First-principles data

Na4ThS4 (C2/m) / r2SCAN+rVV10 / closest Na–S contact distance 2.74 Å / closest Th–S contact distance 2.76 Å
monoclinic Rb3PaNp2Se6 (C2/m, No. 12) / r2SCAN+rVV10 / closest Pa–Se contact distance 2.92 Å / closest Np–Se contact distance 2.96 Å / closest Rb–Se contact distance 3.40 Å
orthorhombic ZrNbMo (Imma, No. 74) / r2SCAN meta-GGA / shortest Mo–Mo distance 2.68 Å / closest Nb–Mo contact distance 2.73 Å / closest Zr–Nb contact distance 3.17 Å
CrHfSe4 (C2/m) / r2SCAN+rVV10 / closest Cr–Se contact distance 2.53 Å / closest Hf–Se contact distance 2.63 Å
triclinic BaB2Te2S6 (P-1, No. 2) / r2SCAN+rVV10 / closest B–S contact distance 1.76 Å / closest Te–S contact distance 2.43 Å / closest Ba–S contact distance 3.17 Å
orthorhombic TiRuAs (Pnma, No. 62) / r2SCAN meta-GGA / closest Ru–As contact distance 2.42 Å / closest Ti–As contact distance 2.69 Å
tetragonal Pd3Se2S (P4_2/mbc, No. 135) / r2SCAN meta-GGA / closest Pd–S contact distance 2.33 Å / closest Pd–Se contact distance 2.45 Å
orthorhombic Sc4GeP2 (Cmcm, No. 63) / r2SCAN meta-GGA / closest Sc–P contact distance 2.56 Å / closest Sc–Ge contact distance 2.70 Å
YGaAl (C2/m) / r2SCAN meta-GGA / closest Ga–Al contact distance 2.57 Å / closest Y–Ga contact distance 3.05 Å
Sr7Ca (P-6m2) / r2SCAN meta-GGA / shortest Sr–Sr distance 4.22 Å / closest Sr–Ca contact distance 4.24 Å
C32H34N4O6 (P-1) / r2SCAN+rVV10 / closest H–O contact distance 1.01 Å / closest C–H contact distance 1.08 Å / closest C–O contact distance 1.22 Å / closest C–N contact distance 1.29 Å / shortest C–C distance 1.38 Å
tetragonal BaMgSb2 (P4/nmm, No. 129) / r2SCAN+rVV10 / closest Mg–Sb contact distance 2.87 Å / shortest Sb–Sb distance 3.21 Å / closest Ba–Sb contact distance 3.58 Å
monoclinic Tl2Cr2TeS6 (C2/m, No. 12) / r2SCAN meta-GGA / closest Cr–S contact distance 2.45 Å / closest Te–S contact distance 2.63 Å / closest Tl–S contact distance 3.16 Å
hexagonal Nb4SnB2P (P-6m2, No. 187) / r2SCAN meta-GGA / closest Nb–B contact distance 2.26 Å / closest Nb–P contact distance 2.56 Å / closest Nb–Sn contact distance 2.96 Å
monoclinic Sr2GaGeP (P2_1/m, No. 11) / r2SCAN+rVV10 / closest Ga–P contact distance 2.28 Å / closest Ga–Ge contact distance 2.51 Å / closest Sr–P contact distance 2.93 Å
monoclinic Cs2RbFe(CN)6 (P2_1/c, No. 14) / r2SCAN meta-GGA / closest C–N contact distance 1.17 Å / closest Fe–C contact distance 1.91 Å / closest Rb–N contact distance 2.95 Å / closest Cs–N contact distance 3.22 Å